Simulation summary

Crystal  Symmetry  Case  Functional  Remark  Result
anatase-phase TiO2  -  (100) film at +2% biaxial strain, space group Imma, the ideal anatase cell's axes  LDA  the same calculation in r2SCAN+rVV10 missed its lab check; r2SCAN+rVV10 missed a lab check of how strain shifts anatase's soft mode  soft TO mode frequency for E ∥ a 275 cm-1; b-axis soft-mode frequency 194 cm-1; soft-mode frequency (E ∥ c) 332 cm-1; Δε_soft/ε_ion along a 0.66; relative contribution of the soft mode to the lattice dielectric constant along b 0.89; fraction of the c-axis ionic permittivity due to the soft mode 0.99
free-standing (010) slab of polar orthorhombic (Pca21) ZrO2 with 6 cation layers  -  polar axis c, with 2 HCl taken up on each face per 27 Å² cell  r2SCAN+rVV10  not checked against measurements  cation layer 1–2 spacing (surface layer = 1, avg. of both sides) 2.312 Å; cation layer 2–3 spacing (surface layer = 1, avg. of both sides) 2.706 Å; cation layer 3–4 spacing (surface layer = 1, avg. of both sides) 2.347 Å
CNTi2  I41/amd, no. 141  silicon–vacancy pair moving on the titanium sublattice, an ordered alloy  HSE06 on r2SCAN geometries  not checked against measurements; a hybrid on so coarse a k-mesh is unreliable in a metal; activation energies built on it missed their lab check  migration barrier E_m (∥ [100]) 4.00 eV
interstitial H in amorphous Ga2O3  -  charge -1, with H bonded to Ga at 1.62 Å, Ga at 1.96 Å, and 2.41 Å from the nearest O  r2SCAN  a learned potential made the glass; this method's wavenumbers just missed their lab check  frequency of the highest harmonic H mode 1729 cm-1; Bader charge on H -0.46 e
vapor-phase elimination of atomic O from V(O)H2 to give VH2  -  -  ωB97M-V//ωB97X-D3(BJ)  not checked against measurements; unsure, as CCSD(T) disagrees  BDE at 0 K 5.98 eV
polar orthorhombic (Pca21) Hf0.5Zr0.5O2 with Sc on 6.25% of the cation sites and compensating vacancies on 1.56% of the O sites  -  (111) film at +3% biaxial strain, one quasi-random Hf15Zr15Sc2O63 cell, uniform polarization reversal with oxygen crossing the cation planes, through Pbcm  r2SCAN  the same calculation in r2SCAN+rVV10 missed its lab check; real films switch at far lower fields  intrinsic coercive field for forward switching, from the steepest slope of the energy path 17.7 MV/cm; intrinsic coercive field from the maximum slope of the switching path, backward 18.0 MV/cm
clean Si(001)-2×1 terminated by a monolayer of Sb  -  reaction Ge (adatom) + Sb (top layer) → Ge (top layer) + Sb (adatom) (an adatom's exchange into the top layer), 2.36 nm² cell  transition-state theory on RPBE//r2SCAN+rVV10  not checked against measurements  lg(k/s⁻¹) at 400 °C 7.0; lg(k/s⁻¹) at 600 °C 8.2; lg(k/s⁻¹) at 800 °C 9.0; lg(k/s⁻¹) at 1000 °C 9.6
otherwise H-covered 4H-SiC(0001) with bilayer steps  -  reaction SiH2Cl2(g) → SiHCl2* + H* (dissociative adsorption; SiHCl2 goes to the C atom and H to the Si atom) at an atom of a step's edge and a top atom bonded to it (bare C and bare Si), 2.62 nm² cell  r2SCAN+rVV10  not checked against measurements  adsorption energy of the reactant before it reacts (negative values mean binding) -0.66 eV; reaction energy ΔE, separated reactants → product -2.64 eV
a-SiCN:H with 39 at.% H (modeled as Si36N22C28H54)  -  reaction Si-CH3 + H2O → Si-OH + CH4 of one molecule with one Si-CH3 bond, at one 1.87 Å bond picked for a low transition state, with the attacked Si bonded to 2 N and 2 C, and the leaving C to 3 H and 1 Si at angles of 109°, 110° and 114° to the bond  transition-state theory on r2SCAN+rVV10  not checked against measurements; the glass is a bond-switching model; no tunnelling or back reaction  lg A at 900 °C (prefactor A in s⁻¹, incl. ZPVE contribution) 12.4
amorphous In-Ga-Zn oxide (In:Ga:Zn = 3:1:1)  -  O atom (bonded to 3 In and 1 Ga; 2.80 Å from the defect) at interstitial H (charge -1; as H on metal; nearest metals Zn at 1.7 Å, In at 1.9 Å, In at 3.0 Å, In at 3.3 Å and Ga at 3.4 Å)  HSE06 on r2SCAN geometries  such values missed their lab check; a learned potential made the glass; usually not the lowest form at this charge  oxygen-17 quadrupolar coupling C_Q 2.76 MHz
RhGa3 intermetallic  Cmcm, no. 63  r2SCAN structure, axes a < c < b  r2SCAN  -  (ρ₀λ)_a, constant mean free path 20.8 ×10⁻¹⁶ Ω m²; (ρ₀λ)_b, constant mean free path 14.5 ×10⁻¹⁶ Ω m²; ρ₀λ product along c (constant mean free path approximation) 14.2 ×10⁻¹⁶ Ω m²; ρ·λ (constant-MFP model, with ρ taken as 3/Tr σ) 16.0 ×10⁻¹⁶ Ω m²
zinc-blende BP  F-43m, no. 216  substitutional hafnium impurity at the boron site (Hf_B), charge +1, Hf relaxed off the site  PBEsol  from a small supercell, whose images affect the defect strongly  on-site spring constant k_min of hafnium in the most compliant direction 9.6 eV/Å²; on-site force constant of Hf along the intermediate principal axis 29.4 eV/Å²; on-site force constant of Hf along the stiffest direction 29.4 eV/Å²
reaction 3 Ir(C2H4)2Cp(g) + 5 SiH3CH3(g) → Ir3Si5(s) + 3 CpH(g) + 17/2 C2H4(g) + 17/2 H2(g)  -  -  rev-vdW-DF2  this method missed its lab check, putting depositions too far uphill  ZPE-uncorrected reaction energy (electronic energies only) -1.39 eV; reaction free energy at 200 °C with each gas at 1 bar -9.54 eV; reaction free energy at 300 °C with each gas at 1 bar -11.05 eV; reaction free energy at 400 °C with each gas at 1 bar -12.56 eV
tungsten silicide (WSi2)  I4/mmm, no. 139  substitutional Ge on the W site at a stacking fault on the (110) plane, with a shift of 1/4[1-11]  r2SCAN  not checked against measurements  ΔE_seg (site adjacent to the fault plane, nearest position, negative = segregation favored) -0.375 eV; minimum segregation energy among sites near the fault, negative if attractive -0.430 eV
amorphous Ga-Zn-O with Ga:Zn = 1:2  -  Zn atom (bonded to 4 O; 2.35 Å from the defect) at an O vacancy holding one H (charge -1; as H on metal; the missing O was bonded to 4 Zn; nearest metals Zn at 1.6 Å, Zn at 1.8 Å, Zn at 1.9 Å, Zn at 2.1 Å and Zn at 2.9 Å)  HSE06 on r2SCAN geometries  such values missed their lab check; a learned potential made the glass; it may ionize in a larger cell; metals trap two of the electrons, and in HSE06 such forms are almost never as stable as charge +1  ⁶⁷Zn quadrupole coupling C_Q (eQV_zz/h) 29.8 MHz
polar orthorhombic HfO2 containing Ce on 12.5% of the cation sites in a planar arrangement, adjacent cation planes normal to the b axis being filled in turn  -  stress-free, Hf28Ce4O64 cell, uniform polarization reversal with the polar and spacer layers swapping roles  LDA  not checked against measurements  relative energy of the reversed state (initial state = 0, dopants not redistributed) 0.0 meV per formula unit; spontaneous polarization P_s (half the switched charge along c) 49.7 μC/cm2
gaseous Sb(SiMe3)2  -  name: bis(trimethylsilyl)antimony  B2GP-PLYP-D3(BJ)//ωB97X-D3(BJ)  not checked against measurements; a ground state's spin is unsure  adiabatic IE 7.14 eV
an N dangling bond (backed by two Si) near the interface of Si3N4 on the polar faces of GaN  -  4.8 Å into the amorphous Si3N4 from interface 2, the N face, (000-1), of GaN against Si3N4, total charge 0, reaction: N• + H2 → N-H + H  RPBE  one path at one site in one model; not checked against measurements  formation energy of the initial state from the neutral dangling bond and gas-phase H2 0.84 eV; transition-state energy, E_TS, with the bare neutral dangling bond and H2 in the gas phase as the energy zero 0.86 eV; energy of the final state with respect to the neutral dangling bond plus free H2 0.53 eV; reaction energy for infinitely separated reactants and products 0.18 eV
gas-phase dissociative electron attachment e⁻ + GaMePh → GaPh + CH3⁻  -  -  B2GP-PLYP-D3(BJ)//ωB97X-D3(BJ)  not checked against measurements  thermodynamic energy threshold E_thr at 0 K 1.41 eV
Zr5ZnSn3 intermetallic  P63/mcm, no. 193  r2SCAN structure  r2SCAN+SOC  -  ⟨v_F⟩ 3.32 ×10⁵ m/s
adsorbed CCHC on Ir(111)  -  -  rev-vdW-DF2  -  nearest surface Ir distance from adsorbate C 1.99 Å; longest C-C bond length in the adsorbate 1.48 Å; C-H bond length of the adsorbed species 1.09 Å
pristine W(110)  -  reaction PhCOOH → C7H5O2* + H* (by O-H scission; PhCOOH = benzoic acid), 1.13 nm² cell  r2SCAN+rVV10  -  d_TS(O–H) of the bond cleaved in the reaction 1.25 Å; lower bound for the imaginary normal-mode frequency of the first-order saddle point 1390 cm-1; zero-point energy correction to the transition-state energy relative to the separated reactants -0.30 eV
non-crystalline InGaZnO4 formed by cooling at 270 kelvin per picosecond  -  O atom (neighbours Zn at 1.93 Å (which has 4 O), Zn at 2.05 Å (4 O), In at 2.18 Å (6 O), In at 2.39 Å (6 O); 2.59 Å from the defect) at an O vacancy (charge 0; the missing O was bonded to 1 In, 1 Ga and 2 Zn; nearest metals Ga at 1.5 Å, Zn at 1.8 Å, In at 2.3 Å, Zn at 2.6 Å and Ga at 3.4 Å)  LAK ΔSCF on r2SCAN geometries  not checked against measurements; a learned potential made the glass; the structure isn't a minimum in HSE06; includes a lasting rearrangement of the glass  ΔBE(O 1s) relative to the O mean in the defect-free film -0.39 eV
gas-phase reaction Ti(C5Me5)(NMe2)3 → Ti(C5Me5)(NMe2)2 + NMe2  -  -  a collision-limit estimate on ωB97M(2)//PBE0-D3(BJ)  not checked against measurements  upper limit of log10 k∞ (k∞ in s⁻¹) at 200 °C -10.4; upper limit of log10 k∞ (k∞ in s⁻¹) at 300 °C -5.0; upper limit of log10 k∞ (k∞ in s⁻¹) at 400 °C -1.3